ZnCdSeTe (Pmm2), uniaxial strain ∥ [010]: -2%; PBE+D4; theoretical energy gap 0.57 eV
AgAuS (Cmcm), +1.5% biaxial strain parallel to (001); PBE0@PBE; theoretical energy gap 1.94 eV
PBr3 (P6_3), +1% biaxial strain parallel to (0001); PBE0; theoretical energy gap 4.79 eV
ordered Ge0.125Si0.875 (Pm), lattice parameters set to PbSi7 values; r²SCAN; theoretical energy gap 0.59 eV
VSe2, nanosheet; HSE; theoretical energy gap 0.96 eV
CsPbSnI5 (Fmmm), -0.5% uniaxial strain along [010]; PBE0@PBE; theoretical energy gap 3.12 eV
NaCuO (I4/mmm), -2.4% biaxial strain parallel to (001); GGA-PBE; theoretical energy gap 1.31 eV
HfVS4, nanosheet, uniaxially strained in-plane by +1.6%, normal to a shortest lattice vector, remaining dimensions unchanged; LDA; theoretical energy gap 0.00 eV
Pb2MgBr6 (P-3m1); rSCAN; theoretical energy gap 3.07 eV
WZr3Si4 (Pm), on the lattice of WTi3Si4; GGA-PBE; theoretical energy gap 0.00 eV
Nb6WC2N5 (P3m1), +0.5% biaxial strain parallel to (0001); GGA-PBEsol; theoretical energy gap 0.00 eV
SnGa2O4 (Ama2), strained +4.5% in shear between [001] and [100]; HSE06@PBE; theoretical energy gap 4.05 eV
Ta3Nb2C5 (C2/m); MS2; theoretical energy gap 0.00 eV
Ta5WN3 (Cm); r2SCAN+rVV10; theoretical energy gap 0.00 eV
ZrHfO4 (P-4m2), +2% biaxial strain in the (001) plane; HSE06@PBE; theoretical energy gap 5.89 eV
CuH (P63mc); GW (G₀W₀@LDA); theoretical energy gap 1.03 eV